Simulation summary

orthorhombic ordered ScP₀.₂₅As₀.₇₅ [Cmmm, #65], ε = +3% along [010], all other strain components zero / GGA-PBEsol / near-Fermi-level density of states (DOS, window half-width ≈ 0.2 eV): 0.135 states/eV per atom / strain energy Es: 10.69 meV/atom / stress along the uniaxial loading direction (positive for tension): 5.519 GPa
Lu2B [R-3m], on the lattice of Gd2B / HSE / near-Fermi-level density of states (DOS, window half-width ≈ 0.2 eV): 0.696 states/eV per atom / mean Fermi speed: 3.135 10⁵ m/s
ZrRhNiCu [Pmmm], +3% uniaxial strain along [001] / SG4 / near-Fermi-level density of states (DOS, window half-width ≈ 0.2 eV): 0.226 states/eV per atom / mean Fermi speed: 3.595 10⁵ m/s / strain energy Es: 6.636 meV/atom / stress along the uniaxial loading direction (positive for tension): 5.458 GPa
Fe2Pd3Au [P4/mmm] / r2SCAN+SOC / near-Fermi-level density of states (DOS, window half-width ≈ 0.2 eV): 0.705 states/eV per atom / highest spin magnetic moment among all atomic sites: 3.292 Bohr magnetons / highest atom-resolved orbital moment mL in absolute value: 0.060 Bohr magnetons
VNi2 [Cmcm] / v2-sregTM / near-Fermi-level density of states (DOS, window half-width ≈ 0.2 eV): 0.728 states/eV per atom / near-EF spin polarization: 9.03 % / highest spin magnetic moment among all atomic sites: 0.411 Bohr magnetons
orthorhombic V₂TaSn [Cmcm, #63], ε_biax = -2.25% in the (001) plane, all other strains zero / HSE / near-Fermi-level density of states (DOS, window half-width ≈ 0.2 eV): 0.546 states/eV per atom / strain energy Es: 21.67 meV/atom / average of the two in-plane principal stresses (tension taken as positive): -9.796 GPa
hexagonal AlCo₃Ge₂ [P6/mmm, #191] / GGA-PBEsol / near-Fermi-level density of states (DOS, window half-width ≈ 0.2 eV): 0.756 states/eV per atom / near-EF spin polarization: -14.52 % / polycrystalline shear modulus in the Voigt-Reuss-Hill approximation: 95.15 GPa / modulus of elasticity (Hill average): 241.4 GPa / c11: 299.0 GPa / c12: 114.2 GPa
hexagonal Sr₂NiCuSb₂ [P6̄m2, #187], (0001)-plane biaxial strain: +2.4% / LDA / near-Fermi-level density of states (DOS, window half-width ≈ 0.2 eV): 0.703 states/eV per atom / strain energy Es: 13.53 meV/atom / average of the two in-plane principal stresses (tension taken as positive): 3.723 GPa
tetragonal CaGe₂Zn₂ [I4/mmm, #139] / LDA (VWN) / near-Fermi-level density of states (DOS, window half-width ≈ 0.2 eV): 0.310 states/eV per atom
trigonal TaVCSi [P3̄m1, #164] / WC / near-Fermi-level density of states (DOS, window half-width ≈ 0.2 eV): 0.442 states/eV per atom
ZnV2Ga4 [I4/mmm] / AM05 / near-Fermi-level density of states (DOS, window half-width ≈ 0.2 eV): 0.485 states/eV per atom
cubic Hf₃ZrCN₃ [Pm3̄m, #221], ε_biax = +1.6% in the (110) plane, all other strains zero / HSE / near-Fermi-level density of states (DOS, window half-width ≈ 0.2 eV): 0.223 states/eV per atom / strain energy Es: 12.30 meV/atom / average of the two in-plane principal stresses (tension taken as positive): 10.04 GPa
trigonal Hf₂WSe₂Te₄ [P3m1, #156] / v2-sregTM / near-Fermi-level density of states (DOS, window half-width ≈ 0.2 eV): 0.277 states/eV per atom
orthorhombic MgIrZn [Imma, #74] / GGA-PBEsol / near-Fermi-level density of states (DOS, window half-width ≈ 0.2 eV): 0.574 states/eV per atom / polycrystalline shear modulus in the Voigt-Reuss-Hill approximation: 66.24 GPa / modulus of elasticity (Hill average): 172.0 GPa / intraband plasma frequency ωp (isotropic average): 4.938 eV / orientation-averaged ρλ product: 11.66 10⁻¹⁶ Ω m² / Poisson's ratio νH in the Hill approximation: 0.298
In3SbTe2 [Immm], at 0.5 GPa / WC / near-Fermi-level density of states (DOS, window half-width ≈ 0.2 eV): 0.297 states/eV per atom
rhombohedral Ir₄Cu₃ [R3, #146], at 10 GPa / optB86b-vdW / near-Fermi-level density of states (DOS, window half-width ≈ 0.2 eV): 0.944 states/eV per atom